DFT results

Within r2SCAN+rVV10, monoclinic Ag2CdSiS4 in Pc is found to have a mean atomic volume of 21.9 A^3/atom. orthorhombic K2Zn3SiAs4 in C222 was studied in r2SCAN, where its heat of formation equals -0.45 eV per atom. The (211) face of tetragonal Mg5Ag3 in I4/mcm was studied in r2SCAN, where its vacuum work function equals 3.61 eV. The (10-11) surface of Cs4ZnP2 in R-3m was studied in r2SCAN+U, where its γ_surf equals 0.17 J/m^2. Within r2SCAN+U, with HSE06's ε∞, rhombohedral Mg2MnWO6 in R3 is found to have a total (electronic + ionic) dielectric constant of 16.3. Within G₀W₀@r2SCAN, orthorhombic ZrTi2N in Cmmm is found to have an excited-electron lifetime at 2 eV from one-shot GW of 5.6 fs, a G0W0 electron inelastic scattering length at 2 eV of 2.1 nm, a G0W0 electron inelastic scattering length at 5 eV of 0.3 nm, a hot-hole lifetime at 2 eV (G0W0) of 2.5 fs and an inelastic scattering length of holes at 2 eV in the G0W0 approximation of 0.75 nm. hexagonal TmMn6Sn6 in P6/mmm was studied in r2SCAN (remark: 4f moments left out), where its net spin moment equals 0.00 μ_B/atom. Within HSE06+D3, hexagonal Sb2Si3O9 in P63/m is found to have a net spin moment of 0.00 μ_B/atom. Within HSE06 with spin-orbit coupling where it matters, at 300 K, rhombohedral TlZnGaO4 in R3m is found to have a density of states effective mass for electrons m_de with the HSE06 hybrid functional of 0.22 m₀. tetragonal ScTaGe in P4/nmm was studied in r2SCAN, where its shear modulus equals 53 GPa and its Young's modulus E equals 139 GPa. Within r2SCAN+U, triclinic Mg2V4O9 in P-1 is found to have a heat of formation of -2.64 eV per atom. The (011) face of monoclinic RbAgPS3 in P21/c was studied in r2SCAN, where its γ_surf equals 0.14 J/m^2. orthorhombic germanium telluride in Pnma was studied in HSE06, on the structure from r2SCAN+rVV10, where its ε_∞ (HSE06) equals 16.85. Experimentally, GeTe (R3m) has an electronic permittivity of 36 (295 K). Within r2SCAN, the (101) face of orthorhombic SrMgPt in Pnma is found to have a γ_surf of 0.69 J/m^2. The (211) face of tetragonal Sc2ZnGe2 in P4/mbm was studied in r2SCAN, where its γ_surf equals 1.17 J/m^2. CuHgMn2O6 in C2/m was studied in r2SCANh, where its calculated lowest direct bandgap equals 2.64 eV, its calculated band gap with SOC equals 2.52 eV, its theoretical density equals 6.10 g/cm³ and its energy above the convex hull of competing phases equals 10 meV atom⁻¹.